Computed values

Calculations on CsCoC$_{4}$O$_{4}$ [#82] with r²SCAN yield a length of lattice vector a of 8.326 angstrom, a c of 5.313 angstrom, a density of 2.740 g/cc and a mean NN distance of 1.423 angstrom. With rMS-RPBEl, we obtain for Cd6LaSc [P4/mmm] (+1.6% biaxial strain in the (001) plane) a density of states N(E) averaged over approximately E$_{F}$ ± 0.2 eV of 0.396 states/eV per atom. With r²SCAN, we obtain for ordered Ga$_{0.8}$Al$_{0.2}$As [#82] (+1% biaxial strain in the (001) plane) a V/N of 23.0 Å^3/atom. With rSCAN, we obtain for MgBe3Se4 [P-43m] (+3% biaxial strain in the (001) plane) a hole eff. mass (directional harmonic avg.) of 0.474 m₀, an E$_{strain}$ of 10.91 meV per atom and a half-trace of the in-plane stress tensor (compression negative) of 2.956 GPa. With r²SCAN, we obtain for MnFe$_{2}$PtPd$_{2}$ [#12] (on the lattice of MnFe2PtNi2) a magnetization M of 1.81 μ_B/atom. With r2SCAN+rVV10, we obtain for germanium monoselenide [#51] a density of states N(E) averaged over approximately E$_{F}$ ± 0.2 eV of 0.080 states/eV per atom. Calculations on CH2As4 [P1] with rev-vdW-DF2 (remark: without LO-TO splitting) yield a highest Γ-point phonon frequency of 2978 cm-1. With PBEsol+DMFT, we obtain for Ni$_{2}$BiSbO$_{8}$ [#71] (on the lattice of Fe2BiSbO8) a long-time d-shell moment in the paramagnet (maximum over sites) of 0.669 μ_B, a largest instantaneous d-shell magnetic moment of 1.373 μ_B and a QP mass enhancement of 2.339. With MACE-MPA-0 (machine-learned potential), we obtain for ZrTeS$_{2}$ [#6] (remark: doubtful: it includes the strain energy of another functional's geometry) an enthalpy of formation of -0.95 eV/atom. With r2SCAN+D3(BJ), we obtain for TiSnSSe$_{3}$ [#8] (+1% biaxial strain in the (100) plane) a theoretical E$_{g}$ of 0.00 eV. With HSE06+D3, we obtain for Mg$_{2}$Sc$_{2}$S$_{3}$Te$_{2}$ [#164] a density of 3.465 g/cc, a mean NN distance of 2.549 angstrom, a length of lattice vector a of 4.013 angstrom, a c of 16.84 angstrom and a mean radius of the first coordination shell around the scandium site of 2.347 angstrom. With GGA-PBEsol, we obtain for Ti$_{2}$Cu$_{3}$ [#139] (+2.25% shear strain between [001] and [100]) a magnetization M of 0.15 μ_B/atom.